DFT results

crystal & space group & case & functional & remark & result \\
\hline
Li2RhPb & F-43m & - & r2SCAN, for the best-conducting or the mean polarisation & above a zero of ε1 at 3.61 eV that is too damped to count & lowest plasmon energy for the most conductive or the average polarisation 12.56 eV \\
K4HgAs2 (potassium mercury arsenide) & R-3m, no. 166 & - & r2SCAN+rVV10 with independent particles and r2SCAN+rVV10's gap, at long wavelengths & - & static birefringence Δn (IPA) 0.830; independent-particle refractive index in the long-wavelength limit 2.45 \\
Y2TiSiO7 & P2_1, no. 4 & - & r2SCAN & - & net spin moment 0.00 μ_B/atom \\
RbAuTe (rubidium gold telluride) & Cmcm, no. 63 & temperature: 600, doping: 20 & r2SCAN & - & electron m*_cond at n = 10²⁰ cm⁻³ and 600 K 0.36 mₑ; n-type Nv*K* at 600 K and a carrier density of 10²⁰ cm⁻³ 2.1; (S²σ)_max for electron doping along the highest-PF axis (CRTA, τ = 10 fs, T = 600 K) 40.0 μW/(cm K²); hole m*_cond at p = 10²⁰ cm⁻³ and 600 K 0.48 mₑ; p-type Nv*K* at 600 K and a carrier density of 10²⁰ cm⁻³ 2.7; p-type PF_max (best axis, 600 K, τ = 10 fs) 73.1 μW/(cm K²) \\